Calculated properties

crystal	symmetry	theory	a-axis lattice thermal conductivity at 300 K (r2SCAN, phonon BTE) [W m-1 K-1]	lattice thermal cond. κ_latt ∥ b (T = 300 K, r2SCAN, Boltzmann eq.) [W m-1 K-1]	r2SCAN BTE lattice thermal conductivity along c at 300 K [W m-1 K-1]	phonon mean free path at 50% cumulative lattice thermal conductivity at 300 K (BTE, r2SCAN) [nm]	κ_L (avg., isotopically pure, 300 K, r2SCAN-BTE) [W m-1 K-1]	four-phonon contribution to the total scattering rate of heat-carrying phonons at 300 K (BTE, r2SCAN) [%]
In6Ti2O13	R-3	r2SCAN	4.74	4.74	4.66	48.8	4.71	5.4
Sr3SiO	Pnma	r2SCAN	2.59	2.72	2.74	7.9	2.70	12.5